First-principles data

Task: estimate the HSE06 result for Ca₂BaSe₂S (No. 44).
Answer: calculated electronic band gap 3.0 eV

Q: What does SCAN+rVV10 give for Ca4S3Se (P4/mmm)?
A: The calculated electronic band gap is 2.7 eV.

Q: What does SevenNet-l3i5 (machine-learned potential) give for AlCuPtNi (No. 47) (in the AgPtCuAl lattice) (remark: without LO-TO splitting)?
A: The highest optical phonon frequency at Γ is 234 cm-1.

Q: What does r2SCAN+rVV10 give for GaIn₃ScN₅ (No. 160)?
A: The E_f is -0.6 eV/atom.